Computed values

[HSE06 with spin-orbit coupling where it matters, over all directions] CdZn4O5 (No. 119): electron effective mass = 0.24 m₀